First-principles data

## ordered Cd0.5Hg0.25Zn0.25S (Pmm2), neutral Cd monovacancy (V_Cd), 32-atom cell, μi = μi(pure element)
r²SCAN results
energy of formation: 4.22 eV